First-principles data

[a collision-limit estimate on ωB97M(2)//PBE0-D3(BJ)] gas-phase reaction LaCp2Et → LaCp2 + Et (remark: not checked against measurements): upper limit of log10 k∞ (k∞ in s⁻¹) at 200 °C = -10.4, upper limit of log10 k∞ (k∞ in s⁻¹) at 300 °C = -5.5, upper limit of log10 k∞ (k∞ in s⁻¹) at 400 °C = -2.0
[a collision-limit estimate on ωB97M(2)//PBE0-D3(BJ)] the gas-phase reaction AuCl(SMe2) → AuCl + Me2S (remark: not checked against measurements): upper limit of log10 k∞ (k∞ in s⁻¹) at 200 °C = -6.3, upper limit of log10 k∞ (k∞ in s⁻¹) at 300 °C = -2.2, upper limit of log10 k∞ (k∞ in s⁻¹) at 400 °C = 0.8
[a collision-limit estimate on PBE0-D3(BJ)] gas-phase reaction CrO2(OiPr)2 → CrO2(OiPr) + OiPr (remark: not checked against measurements): upper limit of log10 k∞ (k∞ in s⁻¹) at 200 °C = -10.7, upper limit of log10 k∞ (k∞ in s⁻¹) at 300 °C = -5.2, upper limit of log10 k∞ (k∞ in s⁻¹) at 400 °C = -1.3
[a collision-limit estimate on r2SCAN-D4//PBE0-D3(BJ)] gas-phase reaction GeF2(OH)2 → GeF(OH)2 + F (remark: not checked against measurements): upper limit of log10 k∞ (k∞ in s⁻¹) at 200 °C = -39.5, upper limit of log10 k∞ (k∞ in s⁻¹) at 300 °C = -29.6, upper limit of log10 k∞ (k∞ in s⁻¹) at 400 °C = -22.6
[a collision-limit estimate on CCSD(T)//PBE0-D3(BJ)] gas-phase reaction AlCl2(hfac) → AlCl2 + hfac, hfac: hexafluoroacetylacetonato (remark: not checked against measurements): upper limit of log10 k∞ (k∞ in s⁻¹) at 200 °C = -42.0, upper limit of log10 k∞ (k∞ in s⁻¹) at 300 °C = -30.9, upper limit of log10 k∞ (k∞ in s⁻¹) at 400 °C = -23.2
[a collision-limit estimate on PBE0-D3(BJ)] the gas-phase reaction InCp → In + Cp (remark: not checked against measurements; spin-orbit coupling is treated only roughly): upper limit of log10 k∞ (k∞ in s⁻¹) at 200 °C = -16.2, upper limit of log10 k∞ (k∞ in s⁻¹) at 300 °C = -10.4, upper limit of log10 k∞ (k∞ in s⁻¹) at 400 °C = -6.3
[a collision-limit estimate on CCSD(T)//PBE0-D3(BJ)] gas-phase reaction Sc(iBu)Cl2 → ScCl2 + iBu (remark: not checked against measurements): upper limit of log10 k∞ (k∞ in s⁻¹) at 200 °C = -14.0, upper limit of log10 k∞ (k∞ in s⁻¹) at 300 °C = -8.1, upper limit of log10 k∞ (k∞ in s⁻¹) at 400 °C = -3.9
[a collision-limit estimate on ωB97M(2)//PBE0-D3(BJ)] the gas-phase reaction CuCl → Cu + Cl (remark: not checked against measurements): upper limit of log10 k∞ (k∞ in s⁻¹) at 200 °C = -25.6, upper limit of log10 k∞ (k∞ in s⁻¹) at 300 °C = -18.6, upper limit of log10 k∞ (k∞ in s⁻¹) at 400 °C = -13.6
[a collision-limit estimate on PBE0-D3(BJ)] gas-phase reaction BMe2(OEt) → BMe(OEt) + Me (remark: not checked against measurements): upper limit of log10 k∞ (k∞ in s⁻¹) at 200 °C = -27.0, upper limit of log10 k∞ (k∞ in s⁻¹) at 300 °C = -19.0, upper limit of log10 k∞ (k∞ in s⁻¹) at 400 °C = -13.4
[a collision-limit estimate on PBE0-D3(BJ)] the gas-phase reaction [SrF2]2 → 2 SrF2 (remark: not checked against measurements): upper limit of log10 k∞ (k∞ in s⁻¹) at 200 °C = -10.2, upper limit of log10 k∞ (k∞ in s⁻¹) at 300 °C = -5.3, upper limit of log10 k∞ (k∞ in s⁻¹) at 400 °C = -1.8
[a collision-limit estimate on r2SCAN-D4//PBE0-D3(BJ)] the gas-phase reaction TaCl3(NH2)2 → TaCl2(NH2)2 + Cl (remark: not checked against measurements): upper limit of log10 k∞ (k∞ in s⁻¹) at 200 °C = -26.9, upper limit of log10 k∞ (k∞ in s⁻¹) at 300 °C = -19.2, upper limit of log10 k∞ (k∞ in s⁻¹) at 400 °C = -13.8
[a collision-limit estimate on PBE0-D3(BJ)] gas-phase reaction TaCl4(OtBu) → TaCl4 + OtBu (remark: not checked against measurements): upper limit of log10 k∞ (k∞ in s⁻¹) at 200 °C = -23.7, upper limit of log10 k∞ (k∞ in s⁻¹) at 300 °C = -16.2, upper limit of log10 k∞ (k∞ in s⁻¹) at 400 °C = -10.9
[a collision-limit estimate on ωB97M-V//PBE0-D3(BJ)] gas-phase reaction TaF4(NEtMe) → TaF4 + NEtMe (remark: not checked against measurements): upper limit of log10 k∞ (k∞ in s⁻¹) at 200 °C = -19.2, upper limit of log10 k∞ (k∞ in s⁻¹) at 300 °C = -12.4, upper limit of log10 k∞ (k∞ in s⁻¹) at 400 °C = -7.7
[a collision-limit estimate on PBE0-D3(BJ)] gas-phase reaction WBr → W + Br (remark: not checked against measurements; a ground state's spin is unsure): upper limit of log10 k∞ (k∞ in s⁻¹) at 200 °C = -23.6, upper limit of log10 k∞ (k∞ in s⁻¹) at 300 °C = -17.0, upper limit of log10 k∞ (k∞ in s⁻¹) at 400 °C = -12.4
[a collision-limit estimate on ωB97M-V//PBE0-D3(BJ)] the gas-phase reaction SeH(NEtMe) → SeH + NEtMe (remark: not checked against measurements): upper limit of log10 k∞ (k∞ in s⁻¹) at 200 °C = -3.2, upper limit of log10 k∞ (k∞ in s⁻¹) at 300 °C = 0.5, upper limit of log10 k∞ (k∞ in s⁻¹) at 400 °C = 3.0
[a collision-limit estimate on r2SCAN-D4//PBE0-D3(BJ)] the gas-phase reaction ZrMe(OMe)3 → Zr(OMe)3 + Me (remark: not checked against measurements): upper limit of log10 k∞ (k∞ in s⁻¹) at 200 °C = -11.7, upper limit of log10 k∞ (k∞ in s⁻¹) at 300 °C = -6.4, upper limit of log10 k∞ (k∞ in s⁻¹) at 400 °C = -2.7
[a collision-limit estimate on ωB97M(2)//PBE0-D3(BJ)] gas-phase reaction Hf(CH2tBu)Cl3 → HfCl3 + CH2tBu (remark: not checked against measurements): upper limit of log10 k∞ (k∞ in s⁻¹) at 200 °C = -15.2, upper limit of log10 k∞ (k∞ in s⁻¹) at 300 °C = -9.1, upper limit of log10 k∞ (k∞ in s⁻¹) at 400 °C = -4.8
[a collision-limit estimate on PBE0-D3(BJ)] gas-phase reaction AlMe2(NHtBu) → AlMe2 + NHtBu (remark: not checked against measurements): upper limit of log10 k∞ (k∞ in s⁻¹) at 200 °C = -24.9, upper limit of log10 k∞ (k∞ in s⁻¹) at 300 °C = -17.0, upper limit of log10 k∞ (k∞ in s⁻¹) at 400 °C = -11.6
[a collision-limit estimate on r2SCAN-D4//PBE0-D3(BJ)] gas-phase reaction InMe2(NEt2) → InMe2 + NEt2 (remark: not checked against measurements): upper limit of log10 k∞ (k∞ in s⁻¹) at 200 °C = -5.8, upper limit of log10 k∞ (k∞ in s⁻¹) at 300 °C = -1.3, upper limit of log10 k∞ (k∞ in s⁻¹) at 400 °C = 1.8
[a collision-limit estimate on ωB97M(2)//PBE0-D3(BJ)] gas-phase reaction CrBr2 → CrBr + Br (remark: not checked against measurements): upper limit of log10 k∞ (k∞ in s⁻¹) at 200 °C = -19.7, upper limit of log10 k∞ (k∞ in s⁻¹) at 300 °C = -13.5, upper limit of log10 k∞ (k∞ in s⁻¹) at 400 °C = -9.2
[a collision-limit estimate on CCSD(T)//PBE0-D3(BJ)] gas-phase reaction Sn(CF3)Cl3 → Sn(CF3)Cl2 + Cl (remark: not checked against measurements): upper limit of log10 k∞ (k∞ in s⁻¹) at 200 °C = -21.3, upper limit of log10 k∞ (k∞ in s⁻¹) at 300 °C = -14.6, upper limit of log10 k∞ (k∞ in s⁻¹) at 400 °C = -9.8
[a collision-limit estimate on ωB97M(2)//PBE0-D3(BJ)] the gas-phase reaction SiMe3(NC4H8) → SiMe2(NC4H8) + Me, NC4H8: pyrrolidino (remark: not checked against measurements): upper limit of log10 k∞ (k∞ in s⁻¹) at 200 °C = -23.9, upper limit of log10 k∞ (k∞ in s⁻¹) at 300 °C = -16.5, upper limit of log10 k∞ (k∞ in s⁻¹) at 400 °C = -11.3
[a collision-limit estimate on r2SCAN-D4//PBE0-D3(BJ)] the gas-phase reaction ScCl3(PMe3) → ScCl3 + PMe3 (remark: not checked against measurements): upper limit of log10 k∞ (k∞ in s⁻¹) at 200 °C = 1.3, upper limit of log10 k∞ (k∞ in s⁻¹) at 300 °C = 4.3, upper limit of log10 k∞ (k∞ in s⁻¹) at 400 °C = 6.4
[a collision-limit estimate on ωB97M(2)//PBE0-D3(BJ)] gas-phase reaction TaF2Cl3 → TaFCl3 + F (remark: not checked against measurements): upper limit of log10 k∞ (k∞ in s⁻¹) at 200 °C = -41.1, upper limit of log10 k∞ (k∞ in s⁻¹) at 300 °C = -30.8, upper limit of log10 k∞ (k∞ in s⁻¹) at 400 °C = -23.5
[a collision-limit estimate on CCSD(T)//PBE0-D3(BJ)] gas-phase reaction YBr → Y + Br (remark: not checked against measurements; the program warned about an electronic state): upper limit of log10 k∞ (k∞ in s⁻¹) at 200 °C = -34.3, upper limit of log10 k∞ (k∞ in s⁻¹) at 300 °C = -25.7, upper limit of log10 k∞ (k∞ in s⁻¹) at 400 °C = -19.7
[a collision-limit estimate on ωB97M-V//PBE0-D3(BJ)] the gas-phase reaction NHF2 → NF2 + H (remark: not checked against measurements): upper limit of log10 k∞ (k∞ in s⁻¹) at 200 °C = -17.5, upper limit of log10 k∞ (k∞ in s⁻¹) at 300 °C = -11.5, upper limit of log10 k∞ (k∞ in s⁻¹) at 400 °C = -7.3
[a collision-limit estimate on ωB97M(2)//PBE0-D3(BJ)] the gas-phase reaction Rh(hfac)(chd) → Rh(hfac) + chd, chd: 1,3-cyclohexadiene, hfac: hexafluoroacetylacetonato (remark: not checked against measurements; a ground state's spin is unsure): upper limit of log10 k∞ (k∞ in s⁻¹) at 200 °C = -18.5, upper limit of log10 k∞ (k∞ in s⁻¹) at 300 °C = -11.6, upper limit of log10 k∞ (k∞ in s⁻¹) at 400 °C = -6.8
[a collision-limit estimate on CCSD(T)//PBE0-D3(BJ)] gas-phase reaction InH3(OH2) → InH3 + H2O (remark: not checked against measurements): upper limit of log10 k∞ (k∞ in s⁻¹) at 200 °C = 10.7, upper limit of log10 k∞ (k∞ in s⁻¹) at 300 °C = 11.5, upper limit of log10 k∞ (k∞ in s⁻¹) at 400 °C = 12.0
[a collision-limit estimate on PBE0-D3(BJ)] gas-phase reaction AsH2Ph → AsH2 + Ph (remark: not checked against measurements): upper limit of log10 k∞ (k∞ in s⁻¹) at 200 °C = -14.7, upper limit of log10 k∞ (k∞ in s⁻¹) at 300 °C = -9.0, upper limit of log10 k∞ (k∞ in s⁻¹) at 400 °C = -4.9
[a collision-limit estimate on r2SCAN-D4//PBE0-D3(BJ)] gas-phase reaction ZnCl2(PH3) → ZnCl2 + PH3 (remark: not checked against measurements): upper limit of log10 k∞ (k∞ in s⁻¹) at 200 °C = 10.5, upper limit of log10 k∞ (k∞ in s⁻¹) at 300 °C = 11.4, upper limit of log10 k∞ (k∞ in s⁻¹) at 400 °C = 12.0
[a collision-limit estimate on PBE0-D3(BJ)] gas-phase reaction MoCl5(NCMe) → MoCl5 + MeCN, NCMe: acetonitrile (remark: not checked against measurements): upper limit of log10 k∞ (k∞ in s⁻¹) at 200 °C = 11.0, upper limit of log10 k∞ (k∞ in s⁻¹) at 300 °C = 12.2, upper limit of log10 k∞ (k∞ in s⁻¹) at 400 °C = 13.0
[a collision-limit estimate on ωB97M-V//PBE0-D3(BJ)] gas-phase reaction [Y(SiMe3)3]2 → 2 Y(SiMe3)3 (remark: not checked against measurements): upper limit of log10 k∞ (k∞ in s⁻¹) at 200 °C = -18.5, upper limit of log10 k∞ (k∞ in s⁻¹) at 300 °C = -11.4, upper limit of log10 k∞ (k∞ in s⁻¹) at 400 °C = -6.5